First-principles data

a-Al2SiO5, reaction Al-O + NH3 → Al-NH2 + H-O of one molecule with one Al-O bond, at a typical 1.8 Å bond making Al–O–Al angles of 123° and 127°, target Al bonded to 4 O, leaving O to 3 Al
functional: PBE0-D3(BJ) on r²SCAN+rVV10 geometries
remark: not checked against measurements; a learned potential made the glass; other bonds change too; the search is unsure in glasses with a metal
reactant complex energy with respect to the isolated molecule and the empty glass: 1.93 eV